DFT results

Compound  Space group  Functional  Result
Ca3Al2Ge2  C2/m  r2SCAN  mean Bader charge (Ca) 1.36 e; mean Bader charge (Al) -0.25 e; mean Bader charge (Ge) -1.80 e
AuZn8  I4/mmm  r2SCAN  unscreened plasma energy of free electrons 8.91 eV; least unscreened plasma energy over polarisations 8.51 eV; lowest plasmon 11.57 eV; plasmonic quality −ε1/ε2 at 633 nm 3.0; sunlight absorbed by an opaque piece 11 %; daylight through a 10 nm film 20 %
Pb(HF2)2  Fddd  r²SCAN shifted to the HSE06 gap + spin-orbit coupling  refractive index at 589 nm (along a) 1.63; refractive index at 589 nm (along b) 1.62; refractive index at 589 nm (along c) 1.59
Au3AlBi2  Pm  r2SCAN  field gradient Vzz (Al) 1.97 ×10²¹ V/m²; field gradient's asymmetry (Al) 0.01; quadrupole coupling size (Al) 6.98 MHz; highest NQR line (Al) 2.09 MHz